DFT results

According to r2SCANh, Tl$_{2}$MnBr$_{2}$Cl$_{4}$ [I4/mmm] has a largest spin moment on one atom of 3.176 μB.
According to r2SCAN-L, $\mathrm{Au_{Be}}$ in BeCdSe$_{2}$ [Pmn2$_{1}$] (substitution level 1/8) has a calculated widest gap near the Fermi level of 1.491 eV and a calculated gap between filled and empty levels of 0.000 eV.
At the BLYP level, $\mathrm{V_{Bi}}^{0}$ in Ba$_{2}$CuBiO$_{6}$ [I4/mmm] (40-atom supercell, referenced to the pure elements) (remark: doubtful: it includes the strain energy of another functional's geometry) shows a defect formation energy of 5.9 eV.
At the SOGGA level, La$_{4}$YGa$_{5}$ [P4/mmm] shows a density of states within about 0.2 eV of the Fermi level of 0.583 states/eV per atom.
According to DFT (PBEsol), the (001) surface of MnGaGe [I4/mmm] (11.5 Å film) has a surface energy of 1.3 J/m².
According to PET-OMat-S (machine-learned potential), Mo$_{3}$CP [Cmcm] has a highest zone-centre vibration of the computed cell of 658.4 cm⁻¹.
According to mBEEF, Mg$_{6}$ZnIn$_{2}$(10$\bar{1}$0) surface [P$\bar{6}$2m] (slab thickness = 21.0 Å) (remark: doubtful) has a density of states within about 0.2 eV of the Fermi level of 0.409 states/eV per atom.
At the DFT (PBEsol) level, $\mathrm{V_{Pd}}^{0}$ (site 2 of 3) in Pd$_{5}$Ag [P4/mmm] (54 atoms per supercell) shows a density of states within about 0.4 eV of the Fermi level of 1.426 states/eV per atom.
According to SevenNet-l3i5 (machine-learned potential), $\mathrm{Sb_{Te}}^{0}$ (3-fold site) in a sheet of Bi$_{2}$Sb$_{2}$Se$_{3}$Te$_{3}$ (20-atom supercell, referenced to the pure elements) has a defect formation energy of 0.7 eV.
At the DFT-LDA level, $\mathrm{Te_{Sn}}^{0}$ in Pb$_{3}$SnSeTe$_{3}$ [Pmm2] (32-atom supercell, referenced to the pure elements) (remark: doubtful) shows a defect formation energy of 1.2 eV.
At the DFT (PBEsol) level, Ga substituting for Al in Nb5Al [C2/m] (1 in 4) shows a density of states within about 0.4 eV of the Fermi level of 0.911 states/eV per atom.
At the SCAN0 level, MgCd$_{6}$ZnSe$_{8}$ [I$\bar{4}$m2] shows a calculated widest gap near the Fermi level of 2.586 eV and a calculated gap between filled and empty levels of 2.586 eV.